DFT results

Task: estimate the RPBE//rev-vdW-DF2 result for Ru(acac)3 adsorbed on Ru(10-15) precovered with 5.9 Si per nm² (1.69 nm² cell, acac: acetylacetonate) (remark: the same calculation in rev-vdW-DF2 missed its lab check on clean surfaces; the clean surface was searched harder than the layer; it binds differently on the clean surface).
Answer: weakening of adsorption relative to the clean surface (positive if weaker) 3.10 eV

Task: estimate the ωB97M-V//ωB97X-D3(BJ) result for gaseous NiH(iPr-amd)⁺ (cation of: (N,N'-diisopropylacetamidinato)hydridonickel) (remark: a ground state's spin is unsure).
Answer: spin multiplicity of the ground state 4

Q: What does rev-vdW-DF2 give for the CH(CH$_3$)CH$_2$CH$_2$CH$_2$CH$_2$ ring adsorbed on Ir(100)?
A: The nearest surface Ir distance from adsorbate H is 1.98 Å, the longest intra-adsorbate C-C bond length is 1.55 Å and the length of the C–H bond in the adsorbed state is 1.16 Å.

Q: What does harmonic transition-state theory on optB88-vdW//rev-vdW-DF2 give for Ti(cyclo[CCHCHCHCHCH])(C$_6$H$_6$)* → Ti(C$_6$H$_6$)* + cyclo[CCHCHCHCHCH]* on the Si/Ti-terminated Ti$_5$Si$_3$(0001) surface (remark: the same calculation in rev-vdW-DF2 missed its lab check on barriers; the program warned about an electronic state; a much lower path may exist)?
A: The log10 of the forward rate constant in s⁻¹ at 200 °C is -2.3, the log10 of the forward rate constant in s⁻¹ at 300 °C is 0.4, the log10 of the forward rate constant in s⁻¹ at 400 °C is 2.3 and the log10 of the site-normalized backward rate constant in s⁻¹ at unit coverages, 300 °C is 2.9.

Q: What does PBEsol on rescaled r²SCAN geometries give for a free-standing 0.95 nm thick (110) film of ScAl (space group Pm-3m) (4 atomic layers) (remark: not checked against measurements)?
A: The energy per atom relative to the bulk crystal at 0 K is 0.353 eV per atom and the energy relative to bulk, normalised to the nominal surface area (T = 0 K) is 1.43 J/m2.

Task: estimate the optB88-vdW//rev-vdW-DF2 result for SiH$_4$* → SiH$_3$* + H* on Co/Si-terminated CoSi(100) with 2.6 acac per nm² (1.56 nm² cell, acac: acetylacetonate) (remark: the same calculation in rev-vdW-DF2 missed its lab check on clean surfaces' barriers; the barrier may be too high, as the path starts above the reactants' lowest state; the top lies below the separated reactants or products).
Answer: energy barrier for the surface reaction from the adsorbed initial state 0.48 eV and reverse barrier height, E$_b$,rev, from products at infinite separation on the surface -0.03 eV

Task: estimate the r²SCAN ΔSCF result for a Ga atom (neighbours O at 1.82, 1.83, 1.84 and 1.98 Å; nearest metal Ga at 2.78 Å; 1.79 Å from the defect) at an O vacancy (charge +2; the missing O was bonded to 1 In and 2 Ga; nearest metals Ga at 1.8 Å, In at 2.4 Å, Ga at 2.7 Å, Ga at 3.2 Å and In at 3.6 Å) in amorphous In-Ga-Zn oxide (In:Ga:Zn = 1:1:2) (remark: not checked against measurements; a learned potential made the glass; without the cell's charged background, about 0.2 eV higher per unit of positive charge).
Answer: Ga 2p core-level binding energy shift relative to the Ga average in the defect-free film 0.62 eV

Task: estimate the DFT-r2SCAN result for an N vacancy near the interface of Si3N4 on the polar faces of GaN (0.8 Å into the GaN from interface 2, the N face, (000-1), of GaN against Si3N4, at a site bonded to 3 Ga + 1 Si) (remark: one site in one model; one charge is only metastable; not converged with the cell's size; the same calculation in HSE06 missed its lab check).
Answer: (-1/-2) charge transition level above the VBM of GaN 2.52 eV and (-2/-3) charge transition level above the VBM of GaN 2.77 eV

Q: What does r²SCAN-D4/SMD//B3LYP-D4 give for the aqueous cleavage of the Si-C bond of Si(OH)2F-CH2SiH3 (a cluster model of SiC or SiCO) by NH2O⁻ (3 further explicit waters, etchant at 1 mol/L, associative path) (remark: this method missed its lab check; the change with temperature is unreliable; B3LYP-D4 and ωB97M-V disagree, so the saddle may be misplaced)?
A: The log10 of the pseudo-first-order Eyring rate constant per bond in s⁻¹ at 80 °C and 1 mol/L etchant is -7.1.

Q: What does PBEsol ΔSCF on r²SCAN+rVV10 geometries give for a C atom (bonded to 3 H and N; one of 2 alike) of intact adsorbed HNMe2 on bare GaAs(110) (coverage 0.74 per nm²) (remark: its lab check passed, but had no case like this)?
A: The C 1s core ionization energy (relative to the vacuum level of the surface with no adsorbate, calibrated using one experimental peak) is 291.05 eV.

Q: What does r²SCAN+rVV10 give for an m-Hf$_{0.5}$Zr$_{0.5}$O$_2$ (001) slab in vacuum (P21/c, 6 cation layers) (alternate-plane Hf/Zr ordering, N-for-O substitution at 1 × (2 for 3) per 27 Å² of each face) (remark: not checked against measurements)?
A: The cation interlayer relaxation Δd_1,2 vs. bulk (counted from the higher-E$_{vac}$ surface) is -7.0 %, the cation interlayer relaxation Δd_2,3 vs. bulk (counted from the higher-E$_{vac}$ surface) is 0.2 % and the cation interlayer relaxation Δd_4,5 vs. bulk (counted from the higher-E$_{vac}$ surface) is 0.4 %.

Task: estimate the r²SCAN+rVV10//rev-vdW-DF2 result for dissociation of adsorbed AlH(CH$_3$)Cl into AlH(CH$_3$)* and Cl* on Al-terminated Ni$_2$Al$_3$(10$\bar{1}$1) (remark: this method puts whole depositions too far uphill).
Answer: reaction energy with each species adsorbed separately -0.11 eV